{"compound": "perovskite-phase SrTiO₃ with Na occupying 1 of the Sr sites and F occupying 1 of the O sites in 8 formula units", "system": "most stable of the configurations tested, unstressed, monoclinic Cm", "method": "LDA", "remark": "not checked against measurements", "computed band gap [eV]": 2.00}
{"compound": "methyl-terminated amorphous SiO₂ with residual OH (2.8 Si-CH₃ and 1.4 OH per nm²), a model of SiOCH", "system": "reaction O-H* + MoO2Cl2 → O-MoO2Cl* + HCl at a full inhibitor layer of butylphosphonic acid (bound by BuPO3H2 + OH* → PC4H10O3* + H2O; 0.7 per nm²), supercell area of 1.45 nm²", "method": "rev-vdW-DF2//r2SCAN+rVV10", "remark": "not checked against measurements; one patch of a glass that a learned potential made; the slab may have a lower form", "reaction energy from the separated reactants to the adsorbed products [eV]": 0.31}
{"compound": "initially bare Ir(111), after adsorbing 15.7 F per nm²", "system": "removal of one surface atom as IrF(g), 0.76 nm² cell", "method": "r2SCAN+rVV10", "remark": "not checked against measurements; an upper bound", "removal energy at the easiest site found, with any ligands taken from the surface [eV]": 7.48}
{"compound": "Lu- and Nb-codoped o-ZrO₂ (Pca2₁), Lu at 3.12% and Nb at 3.12% of the cation sublattice", "system": "fully relaxed, one Zr₃₀LuNbO₆₄ special quasirandom structure (SQS), single-domain, x_1 along the long axis and x_3 along P, with P referenced to fluorite", "method": "HSE06", "remark": "not checked against measurements", "piezoelectric strain constant d33 [pm/V]": -1.6, "piezoelectric strain constant d31 [pm/V]": -5.2, "piezoelectric strain constant d32 [pm/V]": -2.5, "piezoelectric strain constant d15 [pm/V]": -4.4, "piezoelectric strain constant d24 [pm/V]": 7.6, "effective piezoelectric coefficient d33,f of a clamped film along c [pm/V]": -3.69}
{"compound": "lead zirconate titanate 50/50", "space_group": "No. 160", "system": "nickel-for-lead substitution, Wyckoff 3a site, 9-fold coordinated by O, mean neighbour distance 2.77 Å", "method": "r2SCAN", "remark": "this charge state isn't settled", "Ni–O nearest-neighbour bond length for charge +1 [Å]": 1.80, "off-center displacement of Ni (charge state +1) [Å]": 1.48, "Ni–O nearest-neighbour bond length for charge 0 [Å]": 1.88, "off-center displacement of Ni (charge state 0) [Å]": 1.56, "Ni–O nearest-neighbour bond length for charge -1 [Å]": 2.03, "off-center displacement of Ni (charge state -1) [Å]": 1.60}
{"compound": "e + Sn(OH)₃ → OH + Sn(OH)₂+ + 2e (dissociative ionization, gas phase)", "method": "r2SCAN-D4//ωB97X-D3(BJ)", "remark": "not checked against measurements", "reaction threshold energy from thermochemistry at 0 K [eV]": 11.14}
{"compound": "reaction tmm* → CH2C(CH)CH2* + H* on Ru(10-11)", "system": "tmm: trimethylenemethane", "method": "optB88-vdW//rev-vdW-DF2", "remark": "the same calculation in rev-vdW-DF2 missed its lab check", "intrinsic activation energy of the surface step, from the adsorbed reactant [eV]": 0.53}
{"compound": "gas-phase dissociation HfCl(OMe)3 → HfCl(OMe)2 + OCH3", "method": "ωB97M-V//ωB97X-D3(BJ)", "remark": "not checked against measurements", "bond dissociation energy D_0 [eV]": 5.15}
{"compound": "La₃Pt₃Bi₄", "space_group": "No. 220", "system": "DFT-r2SCAN optimised crystal structure", "method": "r2SCAN + Boltzmann transport with a constant mean free path", "remark": "this method missed its lab check; without dispersion, so weakly bound layers or chains may lie too far apart", "normal Hall coefficient at 295 K (low field, negative for n-type conduction) [×10⁻¹⁰ m³/C]": -6.31}
{"compound": "ZnO (hexagonal, P63mc) with 6.25% Zr occupancy on the Zn site (2.6×10²¹ cm⁻³)", "system": "neutral dopants in a periodic supercell, undoped r2SCAN lattice parameters, without SOC", "method": "HSE06 on r2SCAN geometries", "remark": "not checked against measurements", "Fermi-surface band velocity as a fraction of the undoped band's, corrected for folding by the dopant superlattice": 1.01, "unfolded spectral weight at the Fermi wave vector k_F [%]": 88, "Zr contribution to the band at the Fermi level [%]": 4.4, "contribution of the replaced host atom to the band at the Fermi surface before doping [%]": 2.6}
{"compound": "gaseous GeH(OH)3⁻", "system": "doublet, anion of: trihydroxygermane", "method": "ωB97X-D3(BJ)", "remark": "the ion is at best metastable", "q_Hirshfeld(Ge) [e]": 0.14, "Hirshfeld (stockholder) charge of the terminal H directly attached to the central Ge [e]": -0.14, "lowest Hirshfeld charge on a single hydroxo ligand [e]": -0.37, "highest Hirshfeld charge on an OH ligand [e]": -0.31, "Hirshfeld N_α − N_β for the Ge atom": 0.57, "Hirshfeld spin population ρ_spin of the single-atom H substituent on the central Ge": 0.19}
{"compound": "SiGe", "space_group": "No. 216", "system": "Ge PKA, 144-atom simulation box at 0 K, one trajectory at recoil energy 18.8 eV, 4 bonded Si neighbours, knock-on along [0.17 -1 0.01] at 48° to the direction towards one of them, Si atom 4.3 Å forward along the recoil axis and 1.6 Å off it", "method": "r2SCAN molecular dynamics", "recoil atom kinetic energy after 58.5 fs [eV]": 5.51, "recoil atom kinetic energy after 89.19 fs [eV]": 0.25, "recoil atom kinetic energy after 132.49 fs [eV]": 0.15, "recoil atom kinetic energy after 196.61 fs [eV]": 0.21, "recoil atom kinetic energy after 299.43 fs [eV]": 1.64, "recoil atom kinetic energy after 445.98 fs [eV]": 0.16}
{"compound": "aluminium arsenide", "system": "gold-for-aluminum substitution, chemical potentials referenced to the elemental phases", "method": "r2SCAN with HSE06 band edges", "remark": "not checked against measurements", "ΔH_f (E_F = E_VBM + E_g/2) [eV]": 2.80, "stable charge state q at midgap E_F [e]": -1}
{"compound": "4H-carborundum", "system": "silicon-on-carbon antisite defect adjacent to a carbon vacancy, 4H polytype, charge 0, on the C site with 4 Si at 1.89 Å and the C site with 4 Si at 1.88 to 1.90 Å, atom: Si with 4 Si at 2.16 to 2.23 Å, part of the defect", "method": "HSE06 ΔSCF on r2SCAN geometries", "remark": "such values missed their lab check; the frozen core may make Si's shifts 10 to 20% too large", "Si 2p binding energy minus its site-averaged value in the defect-free lattice [eV]": -2.68}
{"compound": "Si-terminated MnP-type RhSi(100) with a flat, clean surface", "system": "cut with its top layer 0.73 Å above the next (Si) layer, primitive surface cell", "method": "PBEsol + Boltzmann transport", "remark": "the same calculation in r2SCAN missed its lab check on pure metals", "diffuse scattering fraction 1 - p (0 for specular scattering)": 0.766, "surface-scattering contribution to the resistivity–thickness product per surface, thick-film limit, averaged over current directions [μΩ cm nm]": 19.11, "surface-scattering contribution to the resistivity–thickness product per surface, thick-film limit, current along [010] [μΩ cm nm]": 7.89, "surface-scattering contribution to the resistivity–thickness product per surface, thick-film limit, current along [001] [μΩ cm nm]": 30.37, "diffuse scattering fraction 1 - p before relaxation (0 for specular scattering)": 0.801, "excess resistivity × film thickness per surface, thick-film limit, assuming completely diffuse surface scattering [μΩ cm nm]": 24.96}
{"compound": "Σ19 [-111] symmetric tilt boundary on (532) planes in face-centered cubic Cu", "method": "RPBE", "remark": "not checked against measurements", "interfacial work of separation [J m⁻²]": 1.90}
{"compound": "hydroxylated bixbyite In2O3(111), with 3.4 bridging OH per nm², after adsorbing 0.6 HCl per nm²", "system": "1.78 nm² cell", "method": "HSE06//r2SCAN+rVV10", "remark": "a rebuilt layer, which a real surface needn't reach", "E_vac(modified) − E_vac(unmodified), each relative to the potential deep in the slab [eV]": 0.38}
{"compound": "formation of [Bi(C₂H₅NO₂)(OH)(H₂O)₃]²⁺ and 4 H₂O from [Bi(H₂O)₈]³⁺ and C₂H₄NO₂⁻ in aqueous solution", "system": "ligand, in any protonation state: glycinate", "method": "LC-ωPBE-D3(BJ)/SMD//B3LYP-D4 with no outer waters", "remark": "the same calculation in ωB97M-V/SMD missed its lab check; the method's mean absolute error on like measurements is 8.8 log units", "binding constant expressed as log10 K at 25 °C": 21.2}
{"compound": "aqueous conversion of [Ga(C6H6O7)(H2O)4]⁺ (octahedral, singlet, ligand bound by 1 alcohol O and 1 carboxyl O, protonated at carboxyl O ×2) to [Ga(C6H7O7)(OH)(H2O)3]⁺ (octahedral, singlet, ligand bound by 1 alcohol OH and 1 carboxyl O, protonated at carboxyl O ×2 and coordinated alcohol O)", "system": "balanced by liquid water; ligand, in any protonation state: citrate", "method": "r2SCAN-D4/SMD//B3LYP-D4 with no outer waters", "remark": "not checked against measurements", "change in standard Gibbs free energy at 25 °C [kJ/mol]": 15.3}
{"compound": "beta-gallium sesquioxide", "system": "carbon-for-oxygen substitution adjacent to a germanium-for-gallium substitution, charge -1, on the O site with 4 Ga at 1.87 to 2.07 Å and the Ga site with 4 O at 1.84 to 1.87 Å, atom: C with 1 Ge at 1.82 Å and 3 Ga at 1.95 to 1.98 Å, part of the defect", "method": "r2SCAN", "ground-state partial charge on carbon from Bader analysis [e]": -1.53}
{"compound": "gas-phase reaction InH2(NEt2) → InH(NEt2) + H", "method": "PBE0-D3(BJ)", "remark": "not checked against measurements", "bond dissociation enthalpy, ΔH_298 [kJ/mol]": 287.1, "entropy change of the reaction at 298 K and 1 bar [J/(mol K)]": 118}
{"compound": "N_i in a supercell of amorphous HfO₂ between Ti₃AlC(001) electrode slabs", "system": "at an areal concentration of 7.2 × 10¹³ cm⁻² in the electrode's outer atomic plane at interface 1", "method": "HSE06", "remark": "one site in one model; run without spin", "QTAIM atomic charge of N [e]": -2.17}
{"compound": "SrAg4Sb2", "space_group": "R-3m", "system": "r2SCAN structure", "method": "PBEsol + Boltzmann transport with a constant mean free path", "remark": "not checked against measurements", "three-axis average of the transverse orbital MR at a field-mean free path product of 100 T nm [%]": 1.3, "three-axis average of the transverse orbital MR at a field-mean free path product of 1000 T nm [%]": 49, "longitudinal orbital magnetoresistance Δρ/ρ at Bℓ = 100 T nm, averaged over three axes [%]": 0.50, "longitudinal orbital magnetoresistance Δρ/ρ at Bℓ = 1000 T nm, averaged over three axes [%]": 16}
{"compound": "gas-phase reaction CaCp2 → CaCp + Cp", "method": "ωB97M-V//PBE0-D3(BJ)", "remark": "not checked against measurements", "bond dissociation enthalpy, ΔH_298 [kJ/mol]": 401.7, "Gibbs free energy change of the reaction at 298 K and 1 bar [kJ/mol]": 347, "Gibbs free energy change of the reaction at 500 K and 1 bar [kJ/mol]": 308, "Gibbs free energy change of the reaction at 700 K and 1 bar [kJ/mol]": 270}